Simulation summary

| Crystal | Symmetry | System | Theory | Remark | Result | experimental value |
|---|---|---|---|---|---|---|
| Cu4BeO5 | #119 | - | r2SCAN+U | - | bulk modulus 176 GPa | - |
| Mo7Si5 | #6 | - | the learned potential PET-MAD, at its own relaxed structure and not DFT's | - | MLIP-relaxed volume 14.61 Å³ per atom; formation energy ΔE_f with structures relaxed and evaluated by a machine-learned interatomic potential -0.160 eV per atom; ML-potential decomposition energy (negative if stable, all structures relaxed with the same potential) 250 meV/atom | - |
| Mn3FeIr2 (112) surface | #74 | - | r²SCAN | - | surface energy per unit area 2.4 J m⁻² | - |
| Sr2Ti2RuN5 | Immm | double counting: fixed, bands: r2scan, kelvin: 600 | r2SCAN+DMFT at 600 K with a fixed double counting, paramagnetic | - | energy gap from paramagnetic DMFT 0.0 eV; DMFT mass renormalization 1.48; Sommerfeld coefficient γ per formula unit from DMFT 22.3 mJ/(mol K²); largest dynamically screened local magnetic moment along a single axis in the paramagnetic phase (DMFT) 0.51 Bohr magnetons; maximum instantaneous local moment along a single axis (DMFT) 1.57 Bohr magnetons | - |
| BiBeRuO5 | #2 | - | r²SCAN | - | maximum local magnetic moment 1.31 Bohr magnetons; saturation magnetisation μ_0M_s 0.00 T; energy of the lowest non-ferromagnetic order relative to the ferromagnetic state -159 meV per magnetic atom | - |
| YAu2InSe5 | #1 | - | r2SCAN+rVV10 | - | ρ_calc 6.85 g/cm³; formation energy ΔE_cp relative to the most competing phases 111 meV/atom; atomisation energy per atom 3.85 eV per atom | - |
| ordered AlSb0.5As0.5 | #115 | - | AMSET (on r2SCAN's bands) | - | electron mobility μ_n in the solar cell 1153.8 cm²/(V s); hole drift mobility in the PV cell 408.6 cm²/(V s) | - |
| A15 Nb3Ge | #223 | without spin polarization | r²SCAN | - | ρ_calc 8.56 g/cm³; atomisation energy per atom 6.13 eV per atom; density of states at the Fermi energy 1.603 per eV per atom | Nb3Ge (β-W type, Pm-3n): density = 8.47 g/cm³ (X-ray density) |
| Ni2ZrRuCl12 | Pc | - | r2SCAN+U+rVV10 | the magnetic order is undecided | net magnetization 0.1 μB per atom | - |
| Ti4Mn2AlC5 | #194 | - | r²SCAN | - | maximum local magnetic moment 2.13 Bohr magnetons; saturation magnetisation μ_0M_s 0.00 T; absolute value of the spin polarization at E_F 0.00 %; energy of the lowest non-ferromagnetic order relative to the ferromagnetic state -34 meV per magnetic atom | - |
| Nb2MoTe4 | #11 | - | r2SCAN+rVV10 | - | mean atomic volume 26 Å³ per atom | - |
| SrCaSn | #62 | - | r²SCAN | - | ρ_calc 3.90 g/cm³; formation energy ΔE_cp relative to the most competing phases -36 meV/atom; atomisation energy per atom 3.19 eV per atom | - |
| Ca2PdSi | #26 | without spin polarization | r²SCAN | - | mean atomic volume 24 Å³ per atom | - |
| V2P | #189 | - | r²SCAN | - | ΔE_f -0.8 eV per atom | - |
| Zn2HfO4 | #9 | - | r²SCAN | - | ΔE_f -2.5 eV per atom | - |
| MgAl10O16 | #160 | - | r²SCAN | - | net magnetization 0.0 μB per atom | - |
| CrRhGe | P-62m | - | r²SCAN | - | bulk modulus 161 GPa | - |
| LiAlB4C4 | #14 | - | HSE06 | - | calculated bandgap 2.1 eV | - |
| rock salt TmSb | - | - | r²SCAN | - | ΔE_f -1.3 eV per atom | - |
| AlTi2N3 | #139 | - | r²SCAN | - | ΔE_f -1.7 eV per atom | - |
| Pr2Cd6O8(O2) | C2/m | - | r²SCAN | - | ρ_calc 6.72 g/cm³; formation energy ΔE_cp relative to the most competing phases 48 meV/atom | - |
| Y2MoFe3 | R-3m | - | r²SCAN | - | mean atomic volume 17 Å³ per atom | - |
| NbSbSe4 | #13 | - | r2SCAN+rVV10 | - | mean atomic volume 26 Å³ per atom | - |
| In5Ge3 | #115 | - | GGA-PBEsol | - | mean atomic volume 25 Å³ per atom | - |
| Ti2GeO5 | #14 | - | r2SCAN+U | - | ΔE_f -2.8 eV per atom | - |
| YCr | #191 | - | r²SCAN | - | calculated bandgap 0.0 eV | - |
| LiMn2GaGe2 | #99 | - | r²SCAN | - | bulk modulus 59 GPa | - |
| Ca5Nb3O12 | #14 | - | r²SCAN | - | maximum local magnetic moment 0.33 Bohr magnetons; saturation magnetisation μ_0M_s 0.00 T; energy of the lowest non-ferromagnetic order relative to the ferromagnetic state -2 meV per magnetic atom | - |
| TlIn3S5 | #12 | - | r²SCAN | - | lightest principal electron mass 0.36 m_e; heaviest principal electron mass 5.85 m_e; vertical energy gap from the conduction band edge to the next band up 0.60 eV; closest approach in energy of the next band to the lowest conduction band in the vicinity of the CBM 0.37 eV; energy separation between the CBM and the opposite-spin conduction band edge 0.00 eV; minimum eigenvalue of the hole effective-mass tensor 1.04 m_e | - |
| Ge2WSe7 | #3 | - | r²SCAN | - | net magnetization 0.0 μB per atom | - |
| CoThCl6 | #15 | - | r2SCAN+U+rVV10 | the magnetic order is undecided | net magnetization 0.4 μB per atom | - |
| Cr3Ni3Pd | #57 | - | r²SCAN | - | calculated bandgap 0.0 eV | - |